Simulation summary

PBEsol + Landauer transport run on interstitial C at the asymmetric 52.2° grain boundary (3 -4 0)/(2 -11 10) (Σ75) in bcc Mo, site ranked 118 of 140 from the most stable by a learned potential, 0.67 solute atoms per nm² (remark: the same calculation in r2SCAN missed its lab check on pure metals' clean boundaries) finished: ΔRA relative to the clean boundary = 0.027 fΩ m², specific resistance = 0.933 fΩ m², electron reflection coefficient R (mean), (3 4̄ 0) side incidence = 53.5 %, electron reflection coefficient R (mean), (2 1̄1 10) side incidence = 52.8 %, Landauer–Büttiker conductance per unit area = 0.5695 ×10¹⁵ S/m²